Computed values

BaPt3As (Cmcm, #63), (100) surface plane, 12.7 Å thin film by PBEsol → work function 3.90 eV
Co2PtNi2, (110)-oriented film, thickness ≈ 7 Å, indices referred to the ordered cell by PBEsol → work function 5.11 eV
Mg2ZnO3, (001)-oriented film, t_film ≈ 13 Å, surface ∥ parent {100}_cubic, outermost Zn → Hg by LDA → work function 3.83 eV
TiNb4Ge3 (I4/mcm, #140), (100) surface plane, 10.1 Å thin film by PBEsol → work function 4.41 eV